Calculated properties

formula & case & theory & shortest Ag-Ru distance from the solute [Å] & Bader charge of the Ag solute [e] & Voronoi volume of the Ag solute [Å³] \\
\hline
Ag at the (10-13)[1-210] symmetric tilt grain boundary in hcp Ru & most stable site, one solute atom per 0.67 nm² & r2SCAN & 2.77 & -0.10 & 15.5 \\